aqueous half-reaction [WO(OH)(H2O)4]²⁺ + H⁺ + e⁻ ⇌ [W(OH)2(H2O)4]²⁺
functional: PBE0-D3(BJ)/SMD//B3LYP-D4 with 12 explicit outer waters
remark: the method's mean absolute error on like measurements is 0.19 V
standard reduction potential E° versus the standard hydrogen electrode: -0.59 V

the aqueous half-reaction [FeF2(H2O)4]⁺ + e⁻ ⇌ [FeF2(H2O)4]
functional: r²SCAN-D4/SMD//B3LYP-D4 with no outer waters and a literature proton hydration energy
remark: the same calculation in ωB97M-V/SMD missed its lab check; the method's mean absolute error on like measurements is 0.26 V
standard reduction potential E° versus the standard hydrogen electrode: 0.01 V

aqueous half-reaction [RuOF5]⁻ + 2 H⁺ + 2 e⁻ ⇌ [RuF5(H2O)]⁻
functional: ωB97M-V/C-PCM//B3LYP-D4 with no outer waters
remark: the same calculation in ωB97M-V/SMD missed its lab check; a closed shell was kept, though an open one is lower
standard reduction potential E° versus the standard hydrogen electrode: 1.85 V

aqueous half-reaction [Cu(OH)3(H2O)2]⁻ + H⁺ + e⁻ ⇌ [Cu(OH)2]⁻ + 3 H2O
functional: r²SCAN-D4/SMD//B3LYP-D4 with 12 explicit outer waters
remark: the method's mean absolute error on like measurements is 0.30 V
standard reduction potential E° versus the standard hydrogen electrode: 0.26 V

the aqueous half-reaction [MoF(OH)4(H2O)]⁻ + H⁺ + e⁻ ⇌ [MoF(OH)3(H2O)2]⁻
functional: r²SCAN-D4/SMD//B3LYP-D4 with 12 explicit outer waters
remark: the method's mean absolute error on like measurements is 0.30 V
standard reduction potential E° versus the standard hydrogen electrode: -0.28 V

the aqueous half-reaction [MoF3(OH)(H2O)2] + H⁺ + e⁻ ⇌ [MoF3(H2O)3]
functional: LC-ωPBE-D3(BJ)/SMD//B3LYP-D4 with no outer waters
remark: the same calculation in ωB97M-V/SMD missed its lab check; the method's mean absolute error on like measurements is 0.44 V
standard reduction potential E° versus the standard hydrogen electrode: 0.01 V

the aqueous half-reaction [MoOF5]⁻ + e⁻ ⇌ [MoOF5]²⁻
functional: LC-ωPBE-D3(BJ)/SMD//B3LYP-D4 with no outer waters and a literature proton hydration energy
remark: the same calculation in ωB97M-V/SMD missed its lab check; the method's mean absolute error on like measurements is 0.44 V
standard reduction potential E° versus the standard hydrogen electrode: 0.76 V

the aqueous half-reaction [RuF3(OH)2(H2O)]⁻ + H⁺ + e⁻ ⇌ [RuF3(OH)(H2O)2]⁻
functional: r²SCAN-D4/SMD//B3LYP-D4 with no outer waters
remark: the same calculation in ωB97M-V/SMD missed its lab check; the method's mean absolute error on like measurements is 0.26 V
standard reduction potential E° versus the standard hydrogen electrode: -0.13 V

aqueous-phase redox equilibrium [SbF2(OH)4]⁻ + 2 e⁻ + 2 H⁺ ⇌ [SbF2(OH)2]⁻ + 2 H2O
functional: ωB97M-V/C-PCM//B3LYP-D4 with no outer waters
remark: the same calculation in ωB97M-V/SMD missed its lab check
standard reduction potential E° versus the standard hydrogen electrode: 0.50 V

aqueous half-reaction [Ni(OH)(H2O)5]²⁺ + e⁻ ⇌ [Ni(OH)(H2O)5]⁺
functional: ωB97M-V/SMD//B3LYP-D4 with no outer waters and a literature proton hydration energy
remark: this method missed its lab check; the method's mean absolute error on like measurements is 0.49 V; a ligand is largely a radical, so the oxidation state is only formal
standard reduction potential E° versus the standard hydrogen electrode: 2.35 V

aqueous half-reaction [MoO2F3(OH)]²⁻ + H⁺ + e⁻ ⇌ [MoOF3(OH)2]²⁻
functional: r²SCAN-D4/SMD//B3LYP-D4 with no outer waters
remark: the same calculation in ωB97M-V/SMD missed its lab check; the method's mean absolute error on like measurements is 0.26 V
standard reduction potential E° versus the standard hydrogen electrode: -0.23 V

the aqueous half-reaction [Ce(OH)3(H2O)4]⁺ + H⁺ + e⁻ ⇌ [Ce(OH)2(H2O)5]⁺
functional: PBE0-D3(BJ)/SMD//B3LYP-D4 with no outer waters
remark: the same calculation in ωB97M-V/SMD missed its lab check; the method's mean absolute error on like measurements is 0.38 V
standard reduction potential E° versus the standard hydrogen electrode: 1.23 V

the aqueous half-reaction [VOF2(OH)(H2O)2] + e⁻ ⇌ [VOF2(OH)(H2O)]⁻ + H2O
functional: ωB97M-V/SMD//B3LYP-D4 with no outer waters and a literature proton hydration energy
remark: this method missed its lab check; the method's mean absolute error on like measurements is 0.49 V
standard reduction potential E° versus the standard hydrogen electrode: 1.02 V

the aqueous half-reaction [Sb(OH)4(H2O)2]⁺ + 2 H⁺ + 2 e⁻ ⇌ [Sb(OH)2(H2O)2]⁺ + 2 H2O
functional: ωB97M-V/SMD//B3LYP-D4 with 12 explicit outer waters plus a DLPNO-CCSD(T) correction found without them
remark: the method's mean absolute error on like measurements is 0.09 V
standard reduction potential E° versus the standard hydrogen electrode: 0.59 V

reduction half-cell [AuCl2(H2O)2]⁺ + 2 e⁻ ⇌ [AuCl2]⁻ + 2 H2O (aqueous)
functional: ωB97M-V/SMD//B3LYP-D4 with 12 explicit outer waters plus a DLPNO-CCSD(T) correction found without them
remark: the method's mean absolute error on like measurements is 0.09 V
standard reduction potential E° versus the standard hydrogen electrode: 1.35 V

the aqueous half-reaction [Ru(NH2OH)(H2O)5]³⁺ + e⁻ ⇌ [Ru(NH2OH)(H2O)5]²⁺, ligand, in any protonation state: hydroxylamine
functional: r²SCAN-D4/SMD//B3LYP-D4 with no outer waters and a literature proton hydration energy
remark: the same calculation in ωB97M-V/SMD missed its lab check; the method's mean absolute error on like measurements is 0.26 V
standard reduction potential E° versus the standard hydrogen electrode: 0.50 V